Relaxed structures from a DFT study of these cases:
- the reaction Si(acnac)2* + Hacnac(g) → Si(acnac)3* + H* (on O) (acnac = 4-iminopent-2-en-2-olate) at a top Si atom (originally bonded to 4 O) on amorphous SiO2 with 1.4 free OH per nm²
- a top Si atom (originally bonded to 4 O) carrying 2 acnac (the surface has 2 H on its O atoms; acnac = 4-iminopent-2-en-2-olate) on amorphous SiO2 with 1.4 free OH per nm²
- a top Si atom (originally bonded to 4 O) carrying 3 acnac (the surface has 3 H on its O atoms; acnac = 4-iminopent-2-en-2-olate) on amorphous SiO2 with 1.4 free OH per nm²

They can include metastable forms and reference structures, such as a clean host or a free molecule. Learned potentials proposed many of the starting structures, and made any amorphous part.

A slab (C15H35N3O61Si29), relaxed in r2SCAN+rVV10 with the first 34 atoms held:
143
Lattice="12.0481 0 0 -0.1842 12.0409 0 0 0 30" pbc="T T F"
H 6.495 8.504 6
H 1.397 2.37 6.221
H 5.891 4.253 6.189
H 11.44 11.547 6.236
O 0.269 11.591 6.618
O 0.771 2.226 6.933
O 8.161 3.645 7.092
H 10.633 4.226 7.212
Si 6.606 3.958 7.436
Si 6.571 8.685 7.449
Si 0.771 0.764 7.654
O 7.192 10.182 7.744
H 2.94 4.14 7.884
Si 9.444 3.98 8.027
O 5.941 2.668 8.148
O 7.549 7.546 8.092
O 5.076 8.57 8.086
O 2.237 0.405 8.21
O 6.488 5.182 8.481
O 9.145 0.083 8.704
O 11.695 0.874 8.784
O 9.067 5.368 8.81
O 3.884 10.753 8.875
O 9.703 2.679 8.951
Si 7.654 6.183 8.968
Si 7.948 10.878 9.001
Si 3.326 0.06 9.346
Si 10.2 1.178 9.301
Si 4.285 9.267 9.312
O 8.806 9.659 9.647
O 2.968 8.441 9.835
O 6.863 11.426 10.101
O 5.329 9.28 10.562
O 2.308 11.819 10.685
Si 3.056 4.291 9.371
O 3.124 5.884 9.535
O 4.465 1.138 9.633
Si 5.366 2.453 9.619
O 4.426 3.691 10.029
O 1.829 3.665 10.235
O 6.705 2.304 10.505
O 7.357 6.4 10.551
Si 2.884 7.039 10.611
O 10.34 1.063 10.886
O 1.443 6.877 11.288
Si 9.107 9.449 11.266
O 9.059 3.21 11.587
O 11.734 3.184 11.637
Si 1.286 3.359 11.744
O 4.119 7.095 11.669
O 10.546 10.038 11.678
Si 7.042 11.531 11.702
Si 7.653 2.463 11.769
O 8.987 7.915 11.804
Si 10.418 2.329 11.917
Si 5.024 8.423 11.93
Si 7.674 6.947 12.045
Si 1.97 0.3 12.145
O 7.957 10.272 12.077
O 8.116 0.861 12.193
O 1.954 1.944 12.236
O 6.427 7.902 12.53
O 0.287 11.809 12.466
O 11.348 6.001 12.649
H 10.752 6.756 12.596
O 5.715 11.781 12.58
O 1.532 4.675 12.706
Si 0.899 6.21 12.669
O 4.221 9.374 12.929
O 6.773 3.014 12.956
Si 11.211 10.756 12.995
O 7.852 5.841 13.2
O 2.815 11.701 13.226
O 10.293 1.711 13.37
O 1.344 7.263 13.832
O -0.07 9.581 13.814
Si 9.059 0.657 13.902
Si 3.535 10.43 13.94
O 9.981 11.423 13.855
Si 5.941 11.999 14.237
H 5.904 7.066 14.256
O 7.535 11.678 14.396
Si 6.982 2.66 14.542
Si 1.048 8.688 14.614
H 7.827 8.765 14.655
O 2.414 9.588 14.745
O 5.86 1.477 14.787
O 8.417 1.94 14.785
Si 7.469 5.613 14.845
O 4.774 11.03 14.849
H 9.457 8.115 14.964
O 6.157 6.597 15.057
H 9.159 9.852 15.06
O 6.85 4.099 15.208
C 8.728 8.875 15.257
H 11.573 5.515 15.557
O 8.67 5.895 15.794
H 10.177 6.081 15.969
H 4.142 5.71 16.143
O 11.176 6.172 16.136
O 0.562 8.358 16.104
H -0.02 7.543 16.179
H 6.627 8.109 16.364
H 2.6 6.481 16.627
C 8.45 8.718 16.706
C 3.56 6.108 16.977
N 7.261 8.358 17.12
H 10.479 9.217 17.224
H 2.934 8.72 17.305
H 8.201 6.099 17.505
C 4.351 7.176 17.647
C 9.502 8.976 17.619
H 3.402 5.288 17.682
C 3.887 8.47 17.75
H 4.149 11.358 17.734
H 9.517 4.426 17.808
O 5.486 6.786 18.146
N 7.942 6.285 18.494
C 4.558 9.438 18.52
C 3.95 10.797 18.652
Si 6.833 7.731 18.815
H 2.868 10.732 18.762
C 9.49 4.474 18.895
C 9.3 8.987 18.972
N 5.704 9.18 19.108
H 9.239 3.495 19.309
H 10.489 4.732 19.255
C 8.511 5.502 19.365
H 11.314 9.574 19.419
O 8.152 8.707 19.535
H 4.37 11.35 19.492
H 6.084 9.939 19.659
C 10.382 9.35 19.932
O 6.464 7.159 20.454
H 10.073 10.214 20.526
H 10.537 8.523 20.629
C 8.206 5.592 20.748
C 7.179 6.376 21.21
H 8.729 4.949 21.441
C 6.759 6.371 22.642
H 5.703 6.101 22.709
H 6.856 7.38 23.051
H 7.35 5.68 23.238

A slab (C15H35N3O61Si29), relaxed in r2SCAN+rVV10 with the first 34 atoms held:
143
Lattice="12.0481 0 0 -0.1842 12.0409 0 0 0 30" pbc="T T F"
H 6.495 8.504 6
H 1.397 2.37 6.221
H 5.891 4.253 6.189
H 11.44 11.547 6.235
O 0.269 11.591 6.618
O 0.771 2.226 6.933
O 8.161 3.645 7.092
H 10.633 4.226 7.212
Si 6.606 3.958 7.436
Si 6.571 8.685 7.449
Si 0.771 0.764 7.654
O 7.192 10.182 7.744
H 2.94 4.14 7.884
Si 9.444 3.98 8.027
O 5.941 2.668 8.148
O 7.549 7.546 8.092
O 5.076 8.57 8.086
O 2.237 0.405 8.21
O 6.488 5.182 8.481
O 9.145 0.083 8.704
O 11.695 0.874 8.784
O 9.067 5.368 8.81
O 3.884 10.753 8.875
O 9.703 2.679 8.951
Si 7.654 6.183 8.968
Si 7.948 10.878 9.001
Si 3.326 0.06 9.346
Si 10.2 1.178 9.301
Si 4.285 9.267 9.312
O 8.806 9.659 9.647
O 2.968 8.441 9.835
O 6.863 11.426 10.101
O 5.329 9.28 10.562
O 2.308 11.819 10.685
Si 3.051 4.298 9.374
O 3.128 5.888 9.548
O 4.469 1.136 9.638
Si 5.365 2.457 9.623
O 4.419 3.69 10.029
O 1.826 3.664 10.242
O 6.688 2.336 10.547
O 7.326 6.404 10.536
Si 2.877 7.044 10.626
O 10.367 1.059 10.881
O 1.44 6.845 11.301
Si 9.115 9.453 11.264
O 9.088 3.198 11.603
O 11.745 3.196 11.693
O 4.106 7.116 11.69
O 10.557 10.035 11.685
Si 7.048 11.54 11.701
Si 7.679 2.452 11.783
Si 1.304 3.363 11.757
O 8.965 7.931 11.778
Si 10.441 2.308 11.923
Si 5.037 8.426 11.944
Si 7.66 6.983 12.01
Si 1.976 0.292 12.146
O 7.973 10.292 12.078
O 8.14 0.856 12.186
O 1.948 1.935 12.246
O 6.437 7.916 12.537
O 0.309 11.771 12.494
O 5.736 11.836 12.597
O 1.587 4.655 12.738
O 11.381 6.119 12.658
Si 0.93 6.199 12.708
O 4.263 9.423 12.922
O 6.874 3.007 13.026
Si 11.237 10.701 13.014
O 7.839 5.826 13.114
O 2.844 11.734 13.226
H 10.825 5.652 13.311
O 10.332 1.638 13.357
O 1.449 7.262 13.836
O -0.041 9.535 13.837
Si 9.115 0.578 13.927
Si 3.574 10.463 13.932
O 10.019 11.347 13.915
Si 5.979 12.03 14.254
O 7.56 11.647 14.395
Si 7.151 2.638 14.593
O 9.721 4.98 14.609
Si 1.117 8.676 14.602
H 0.15 1.329 14.734
Si 8.163 5.383 14.661
O 2.46 9.615 14.733
O 5.973 1.513 14.86
O 8.54 1.856 14.861
O 4.79 11.09 14.857
H 3.067 3.894 14.999
H 1.77 0.796 15.233
O 7.229 4.127 15.228
H 0.216 3.466 15.319
H 10.403 5.227 15.331
C 0.762 1.035 15.586
H 8.229 7.406 15.622
H 4.679 4.09 15.725
O 7.78 6.563 15.713
C 3.61 4.104 15.924
H 0.353 0.123 16.025
H 11.862 6.588 16.009
O 11.597 5.657 16.106
O 0.598 8.34 16.091
N 0.55 3.353 16.269
H 5.145 6.195 16.395
H 5.55 8.767 16.383
C 3.193 5.434 16.468
C 0.853 2.122 16.603
H 3.369 3.306 16.631
O 1.93 5.645 16.7
C 4.123 6.422 16.67
H 1.376 8.154 16.73
C 3.903 7.713 17.247
Si 0.482 4.875 17.334
C 5.151 8.549 17.378
H 8.482 3.749 17.58
N 2.744 8.173 17.638
C 1.336 1.807 17.889
H 5.929 7.998 17.91
H 4.957 9.493 17.887
H 2.862 9.115 18.006
H 1.543 0.774 18.126
O 11.039 4.183 18.08
C 10.021 4.86 18.516
N 0.374 6.337 18.477
H 1.207 6.927 18.509
O 1.466 4.048 18.594
C 8.748 4.086 18.586
H 11.132 8.96 18.69
C 1.642 2.785 18.808
C 10.097 6.178 18.909
C 11.326 6.871 18.945
H 7.93 4.677 18.991
H 8.898 3.191 19.194
H 9.206 6.67 19.271
C 11.374 8.261 19.496
H 0.325 8.503 19.857
C 2.247 2.463 20.134
H 2.441 1.4 20.247
H 3.178 3.022 20.253
H 10.649 8.402 20.297
H 1.573 2.796 20.926

A slab (C15H35N3O61Si29), relaxed in r2SCAN+rVV10 with the first 34 atoms held:
143
Lattice="12.0481 0 0 -0.1842 12.0409 0 0 0 30" pbc="T T F"
H 6.495 8.504 6
H 1.397 2.37 6.221
H 5.891 4.253 6.189
H 11.44 11.547 6.236
O 0.269 11.591 6.618
O 0.771 2.226 6.933
O 8.161 3.645 7.092
H 10.633 4.226 7.212
Si 6.606 3.958 7.436
Si 6.571 8.685 7.449
Si 0.771 0.764 7.654
O 7.192 10.182 7.744
H 2.94 4.14 7.884
Si 9.444 3.98 8.027
O 5.941 2.668 8.148
O 7.549 7.546 8.092
O 5.076 8.57 8.086
O 2.237 0.405 8.21
O 6.488 5.182 8.481
O 9.145 0.083 8.704
O 11.695 0.874 8.784
O 9.067 5.368 8.81
O 3.884 10.753 8.875
O 9.703 2.679 8.951
Si 7.654 6.183 8.968
Si 7.948 10.878 9.001
Si 3.326 0.06 9.346
Si 10.2 1.178 9.301
Si 4.285 9.267 9.312
O 8.806 9.659 9.647
O 2.968 8.441 9.835
O 6.863 11.426 10.101
O 5.329 9.28 10.562
O 2.308 11.819 10.685
Si 3.058 4.289 9.371
O 3.136 5.882 9.523
O 4.469 1.135 9.635
Si 5.369 2.452 9.622
O 4.424 3.685 10.031
O 1.829 3.672 10.244
O 6.705 2.313 10.52
O 7.37 6.397 10.555
Si 2.913 7.036 10.605
O 10.345 1.048 10.883
O 1.465 6.863 11.277
Si 9.122 9.445 11.26
O 9.077 3.19 11.61
O 11.736 3.171 11.656
Si 1.289 3.35 11.749
O 4.148 7.09 11.653
O 10.567 10.029 11.664
Si 7.049 11.522 11.7
Si 7.664 2.449 11.779
O 9.022 7.903 11.788
Si 10.429 2.296 11.928
Si 5.042 8.419 11.942
Si 7.666 6.986 12.043
Si 1.968 0.293 12.146
O 7.988 10.283 12.073
O 8.121 0.848 12.198
O 1.955 1.936 12.239
H 10.825 6.791 12.292
O 6.484 8 12.488
O 0.287 11.8 12.475
O 5.725 11.782 12.584
O 1.527 4.663 12.72
O 11.365 6.079 12.661
Si 0.939 6.205 12.66
O 4.202 9.376 12.911
O 6.81 3.008 12.983
Si 11.222 10.727 12.993
O 7.807 5.902 13.234
O 2.808 11.698 13.233
O 10.319 1.643 13.367
O 1.406 7.241 13.829
O -0.033 9.543 13.776
Si 9.085 0.594 13.916
Si 3.54 10.428 13.928
O 9.994 11.351 13.888
Si 5.96 11.998 14.238
O 5.46 6.098 14.406
O 7.546 11.636 14.402
H 10.707 6.25 14.512
Si 7.063 2.645 14.559
Si 1.082 8.671 14.587
Si 6.973 5.672 14.679
O 5.918 1.477 14.809
O 8.473 1.883 14.812
O 2.432 9.579 14.759
O 4.779 11.035 14.838
O 7.064 4.098 15.22
H 4.765 6.003 15.158
O 10.599 6.551 15.427
H 9.635 6.618 15.562
H 2.665 6.224 15.722
O 7.756 6.583 15.772
H 11.84 7.672 16.003
N 3.525 5.859 16.129
O 0.552 8.299 16.064
H 6.095 8.403 16.305
H 1.691 3.468 16.787
H 1.122 5.147 16.772
H 4.399 9.879 16.814
C 3.265 4.907 16.966
H 3.344 8.491 17.08
C 1.844 4.462 17.218
N 6.204 8.045 17.249
O 6.118 5.545 17.32
H 8.559 8.908 17.368
Si 7.46 6.669 17.467
C 4.07 9.156 17.557
H 10.584 3.625 17.682
C 4.266 4.178 17.702
N 8.786 7.973 17.681
O 8.65 5.388 17.785
C 5.587 4.491 17.879
H 7.26 3.198 18.055
C 5.204 8.328 18.053
H 10.288 9.986 18.143
H 3.914 3.295 18.222
H 11.746 8.981 18.178
H 1.647 4.379 18.289
C 9.928 7.874 18.319
C 9.79 5.447 18.394
H 3.567 9.674 18.372
C 10.412 4.115 18.644
C 10.742 9.099 18.585
C 6.472 3.6 18.697
C 10.417 6.623 18.743
H 5.906 2.781 19.137
H 9.722 3.484 19.209
H 11.354 4.198 19.181
H 11.374 6.581 19.241
O 7.217 6.714 19.271
C 5.154 7.841 19.374
H 6.976 4.169 19.48
H 10.829 9.247 19.664
C 6.162 7.082 19.922
H 4.305 8.104 19.987
C 6.12 6.625 21.344
H 6.054 5.534 21.37
H 7.051 6.899 21.843
H 5.276 7.046 21.885

A slab (C15H35N3O61Si29), relaxed in r2SCAN+rVV10 with the first 34 atoms held:
143
Lattice="12.0481 0 0 -0.1842 12.0409 0 0 0 30" pbc="T T F"
H 6.495 8.504 6
H 1.397 2.37 6.221
H 5.891 4.253 6.189
H 11.44 11.547 6.236
O 0.269 11.591 6.618
O 0.771 2.226 6.933
O 8.161 3.645 7.092
H 10.633 4.226 7.212
Si 6.606 3.958 7.436
Si 6.571 8.685 7.449
Si 0.771 0.764 7.654
O 7.192 10.182 7.744
H 2.94 4.14 7.884
Si 9.444 3.98 8.027
O 5.941 2.668 8.148
O 7.549 7.546 8.092
O 5.076 8.57 8.086
O 2.237 0.405 8.21
O 6.488 5.182 8.481
O 9.145 0.083 8.704
O 11.695 0.874 8.784
O 9.067 5.368 8.81
O 3.884 10.753 8.875
O 9.703 2.679 8.951
Si 7.654 6.183 8.968
Si 7.948 10.878 9.001
Si 3.326 0.06 9.346
Si 10.2 1.178 9.301
Si 4.285 9.267 9.312
O 8.806 9.659 9.647
O 2.968 8.441 9.835
O 6.863 11.426 10.101
O 5.329 9.28 10.562
O 2.308 11.819 10.685
Si 3.028 4.293 9.377
O 4.465 1.14 9.632
Si 5.356 2.464 9.623
O 3.082 5.884 9.564
O 4.401 3.693 10.023
O 1.801 3.663 10.247
O 7.358 6.415 10.543
O 6.663 2.354 10.562
Si 2.89 7.053 10.635
O 10.37 1.043 10.876
Si 9.115 9.456 11.262
O 1.462 6.912 11.353
O 9.076 3.173 11.578
O 11.721 3.183 11.705
O 4.136 7.104 11.677
O 10.555 10.046 11.672
Si 7.038 11.527 11.703
Si 7.669 2.431 11.789
Si 1.276 3.354 11.76
O 9.02 7.915 11.788
Si 10.419 2.284 11.927
Si 5.057 8.423 11.944
Si 7.686 6.975 12.031
O 7.957 10.266 12.069
Si 1.976 0.293 12.151
O 8.126 0.836 12.164
O 1.946 1.939 12.245
H 10.824 6.837 12.469
O 6.461 7.915 12.528
O 0.304 11.784 12.498
O 5.723 11.817 12.596
O 1.527 4.672 12.726
O 11.362 6.063 12.685
Si 0.938 6.221 12.726
O 4.267 9.405 12.921
Si 11.241 10.703 13.008
O 6.898 2.976 13.055
O 7.89 5.831 13.135
O 2.838 11.718 13.225
O 10.304 1.59 13.344
H 10.365 4.95 13.799
O -0.022 9.502 13.761
O 1.379 7.229 13.919
Si 3.574 10.451 13.929
O 10.027 11.31 13.934
Si 9.117 0.534 13.951
O 9.741 4.441 14.349
Si 5.977 12.008 14.255
O 7.556 11.607 14.37
Si 7.178 2.604 14.625
Si 8.342 5.239 14.614
Si 1.097 8.694 14.634
O 2.468 9.587 14.724
O 5.987 1.486 14.874
O 8.549 1.789 14.907
O 4.788 11.069 14.857
O 7.291 4.1 15.24
H 11.265 1.907 15.393
H 1.529 4.093 15.363
H 3.293 4.076 15.543
O 8.466 6.443 15.66
H 10.95 3.98 16.046
C 2.351 4.198 16.073
H 9.388 6.492 16.062
O 0.534 8.501 16.118
H 4.257 5.994 16.225
H 0.41 0.969 16.326
H 11.448 7.14 16.295
H 5.125 8.562 16.283
C 11.54 1.56 16.387
O 10.938 6.328 16.473
C 3.371 6.373 16.719
H 10.757 0.893 16.759
H 2.247 3.397 16.81
C 2.278 5.533 16.752
H 1.253 8.379 16.868
N 11.392 3.91 16.962
C 11.725 2.7 17.334
C 3.49 7.662 17.32
C 4.874 8.254 17.302
O 1.202 5.863 17.387
H 5.629 7.525 17.598
N 2.477 8.333 17.808
H 7.291 5.471 17.942
Si 11.559 5.521 17.859
H 4.943 9.132 17.944
H 2.791 9.236 18.153
O 9.901 5.259 18.512
C 0.233 2.438 18.602
H 10.869 9.959 18.746
N 11.719 7.106 18.821
H 0.605 7.51 18.836
H 0.506 1.423 18.85
C 9.05 6.167 18.875
C 7.639 5.69 18.955
C 9.4 7.465 19.177
C 10.745 7.894 19.188
O 0.157 4.68 19.321
H 6.981 6.426 19.413
C 0.43 3.437 19.53
H 7.6 4.757 19.521
H 8.629 8.16 19.475
C 11.06 9.3 19.597
H 0.06 9.403 19.876
H 10.427 9.628 20.421
C 0.992 3.149 20.884
H 1.969 3.627 20.982
H 1.094 2.081 21.065
H 0.344 3.595 21.641

A slab (C15H35N3O61Si29), relaxed in r2SCAN+rVV10 with the first 34 atoms held:
143
Lattice="12.0481 0 0 -0.1842 12.0409 0 0 0 30" pbc="T T F"
H 6.495 8.504 6
H 1.397 2.37 6.221
H 5.891 4.253 6.189
H 11.44 11.547 6.236
O 0.269 11.591 6.618
O 0.771 2.226 6.933
O 8.161 3.645 7.092
H 10.633 4.226 7.212
Si 6.606 3.958 7.436
Si 6.571 8.685 7.449
Si 0.771 0.764 7.654
O 7.192 10.182 7.744
H 2.94 4.14 7.884
Si 9.444 3.98 8.027
O 5.941 2.668 8.148
O 7.549 7.546 8.092
O 5.076 8.57 8.086
O 2.237 0.405 8.21
O 6.488 5.182 8.481
O 9.145 0.083 8.704
O 11.695 0.874 8.784
O 9.067 5.368 8.81
O 3.884 10.753 8.875
O 9.703 2.679 8.951
Si 7.654 6.183 8.968
Si 7.948 10.878 9.001
Si 3.326 0.06 9.346
Si 10.2 1.178 9.301
Si 4.285 9.267 9.312
O 8.806 9.659 9.647
O 2.968 8.441 9.835
O 6.863 11.426 10.101
O 5.329 9.28 10.562
O 2.308 11.819 10.685
Si 2.947 4.283 9.376
Si 5.331 2.508 9.619
O 2.967 5.874 9.592
O 4.474 1.147 9.653
O 4.324 3.702 10.008
O 1.723 3.62 10.237
O 6.642 2.614 10.541
O 7.358 6.415 10.542
Si 2.857 7.062 10.65
O 10.397 1.043 10.887
Si 9.174 9.495 11.25
O 1.462 6.953 11.441
O 10.652 10.025 11.606
O 9.128 3.186 11.7
O 4.144 7.102 11.654
Si 7.121 11.585 11.688
Si 7.664 2.499 11.758
Si 1.283 3.313 11.784
O 9.018 7.967 11.772
O 8.056 0.943 11.947
O 11.737 3.103 11.875
Si 5.081 8.411 11.929
Si 10.41 2.191 12.033
Si 7.733 7.01 11.994
O 8.063 10.345 12.08
Si 2.026 0.289 12.161
O 2.033 1.933 12.26
O 6.473 7.886 12.539
O 0.356 11.801 12.504
O 1.614 4.647 12.712
O 5.845 11.751 12.679
Si 0.988 6.187 12.793
O 11.435 6.132 12.885
O 6.874 3.028 13.045
O 4.315 9.357 12.967
Si 11.323 10.663 12.958
O 7.991 5.865 13.105
H 10.98 5.355 13.25
O 2.902 11.693 13.228
O 10.333 1.513 13.474
O 0.168 9.466 13.636
H 3.87 6.221 13.911
Si 3.666 10.457 13.946
O 10.151 11.158 13.941
H 5.03 4.886 13.968
O 1.554 7.17 13.999
Si 6.121 12.007 14.3
O 9.79 4.445 14.386
H 3.36 4.601 14.421
Si 9.457 0.487 14.533
Si 8.363 5.217 14.546
C 4.164 5.335 14.465
O 7.706 11.704 14.531
Si 7.175 2.652 14.598
H 9.756 3.484 14.56
Si 1.216 8.67 14.567
O 2.569 9.581 14.786
O 6.03 1.497 14.895
O 4.889 11.066 14.878
O 8.582 2.005 14.973
O 7.249 4.194 15.199
H 9.202 7.074 15.386
H 4.592 7.579 15.512
O 8.527 6.434 15.633
H 8.644 9.56 15.681
C 4.515 5.646 15.872
O 10.138 0.387 16.048
O 0.539 8.445 16.043
N 4.725 6.888 16.243
H 4.481 3.575 16.434
H 0.065 9.224 16.35
H 9.863 1.142 16.572
C 4.711 4.575 16.773
C 8.672 9.495 16.775
H 7.451 7.327 16.991
H 9.336 8.68 17.068
H 9.078 10.452 17.099
H 3.303 11.261 17.142
C 7.287 9.269 17.281
N 6.831 8.038 17.378
H 4.851 0.302 17.513
O 4.48 9.092 17.544
C 5.089 10.239 17.635
C 6.461 10.372 17.585
H 6.891 11.364 17.568
C 4.176 11.408 17.776
C 5.445 4.74 17.914
Si 5.161 7.491 17.928
H 0.98 7.628 18.244
H 5.624 2.637 18.283
O 5.826 5.909 18.362
O 3.526 7.003 18.468
C 5.97 3.583 18.693
H 7.063 3.607 18.657
H 3.825 11.458 18.812
H 1.186 6.19 19.221
C 1.327 7.273 19.219
C 2.776 7.579 19.345
H 5.677 3.666 19.742
N 5.53 8.06 19.673
H 6.502 8.152 19.939
H 0.739 7.723 20.017
C 3.282 8.386 20.351
C 4.665 8.528 20.546
H 2.603 8.82 21.069
H 5.542 10.22 21.486
C 5.181 9.227 21.766
H 6.023 8.682 22.196
H 4.409 9.342 22.522
